First-principles data

crystal, space group, case, functional, remark, result
GeTl₂S₄, No. 12, -, PET-MAD-S 1.6 (machine-learned potential), without LO-TO splitting, ω_max(Γ) 300 cm^-1
MnFeNi6, P4/mmm, at 8 GPa, r2SCAN, -, magnetic moment per atom 1.31 μB/atom